Calculated properties

When the (001) surface of V2MoH in I-4m2 is calculated with r²SCAN, the surface energy is 2.7 J/m2.
We ran r²SCAN on K4Tl4Al6Si6O24ClF (211) in P23, No. 195 (remark: may be polar) and found that its surface energy is 1.2 J/m2.
We ran r²SCAN on zirconium tin telluride (ZrSnTe3) in Fddd, No. 70 (temperature: 300) and found that its lattice thermal conductivity in its best direction at 300 K by the Boltzmann equation in r2SCAN is 1.47 W/(m K), its mean lattice thermal conductivity with one isotope of each element at 300 K by the Boltzmann equation in r2SCAN is 1.04 W/(m K), its share of the heat-carrying phonons' scattering that is by four-phonon collisions at 300 K by the Boltzmann equation in r2SCAN is 10.0 %, its free path beyond which half of the heat is carried at 300 K by the Boltzmann equation in r2SCAN is 33.6 nm, its lattice thermal conductivity along a at 300 K by the Boltzmann equation in r2SCAN is 0.71 W/(m K) and its lattice thermal conductivity along b at 300 K by the Boltzmann equation in r2SCAN is 1.47 W/(m K).
We ran r²SCAN+U on rutile CrO2 and found that its shear modulus is 118 GPa and its Young's modulus is 306 GPa.
We ran spin-polarised G0W0@r²SCAN (with PBEsol+U's spin-orbit coupling added) on copper scandium oxide (CuScO3) in Pnma, No. 62 (start: r²SCAN) and found that its band gap by G0W0 from r2SCAN with spin-orbit coupling is 1.55 eV, its splitting of the conduction edge between the spins by G0W0 from r2SCAN with spin-orbit coupling is 0.00 eV and its margin from the conduction edge up to the lowest empty d level by G0W0 from r2SCAN with spin-orbit coupling is 0.00 eV.
When intermetallic HfTa6Mo5 in P4/mmm, No. 123 is calculated with r²SCAN, the resistivity at 300 K of a square wire 8 nm wide in r2SCAN is 23.1 μΩ cm.
We ran r²SCAN on cesium platinum mercury arsenide (CsPt4HgAs) in Cmmm, No. 65 and found that its calculated band gap is 0.0 eV.
We ran HSE on a-type KCuF3 in I4/mcm, No. 140 and found that its calculated least direct gap is 4.60 eV and its density is 3.83 g/cm³.
When BaSiO3 in R-3m is calculated with r²SCAN, the bulk modulus is 149 GPa.
We ran derived from harmonic phonons (r²SCAN+U, with PBEsol+U's Born charges) on Li3CrF6 in P21/c and found that its harmonic heat capacity per volume at 298 K by r2SCAN+U is 3.55 MJ/(m³·K).
We ran r²SCAN on cubic Ti3Sb (211) and found that its surface energy is 1.6 J/m2.
We ran HSE on Cs3Rb5(SH)4I4 in R3m and found that its calculated band gap is 4.6 eV.
As measured, CaTiO3 (Pnma) has a size of the birefringence of 0.017 (perovskite, at 589 nm) and a refractive index of 2.34 (perovskite, at 589 nm). We ran HSE06, on the structure from r²SCAN, of the electrons alone, at long wavelengths on perovskite CaTiO3 in Pnma, No. 62 and found that its birefringence in HSE06 is 0.009 and its refractive index in HSE06 is 2.247.
When Mg3As2I12 in P622 is calculated with r²SCAN with independent particles and HSE06's gap, at long wavelengths, the long-wave birefringence by independent particles is 0.023 and the long-wave refractive index by independent particles is 1.82.
We ran r²SCAN+rVV10 on barium silver phosphide (BaAgP) in P6_3/mmc, No. 194 and found that its lattice thermal conductivity in its best direction at 300 K by the Boltzmann equation in r2SCAN is 4.36 W/(m K).
We ran GGA-PBEsol on intermetallic LiNbGa2 in P4/mmm, No. 123 and found that its volume is 15 Å³/atom.